Calculations on a neutral N vacancy in LiPN2 (I-42d) (32-atom cell) with DFT-PBE yield a largest shift of a host atom of 0.112 Å.
Calculations on a neutral interstitial H atom (H_i) in SiGe7 (Cmm2) ((110)-oriented, in-plane biaxial strain of -1%, supercell size 32 atoms) with DFT-PBEsol yield a largest shift of a host atom of 0.509 Å.
Calculations on the neutral Ga self-interstitial (Ga_i) in Ga2S2Te (I41md) (30 atoms/cell) with DFT-PBE yield a largest shift of a host atom of 0.643 Å.
Calculations on a neutral interstitial H atom (H_i) in Mo4SSe7 (P3m1) (36 atoms/cell) with PBE+D3(BJ) yield a largest shift of a host atom of 0.051 Å.
Calculations on a neutral B interstitial in Ag9InSnSb (P4mm) (24-atom cell) with DFT-PBE yield a largest shift of a host atom of 0.261 Å.
With DFT-PBE, we obtain for a neutral Ge interstitial in GeSi7 (R3) (32-atom cell) a largest shift of a host atom of 1.061 Å.
Calculations on a neutral Mg vacancy (VMg) (site 1 of 3) in MgPbO2 (magnesium lead oxide) (P4mm) (24 atoms/cell) with rev-vdW-DF2 (remark: doubtful) yield a largest shift of a host atom of 1.402 Å.
With DFT-PBE, we obtain for a neutral interstitial Cu atom (Cu_i) in ST12 Ge (24 atoms/cell) a largest shift of a host atom of 0.357 Å.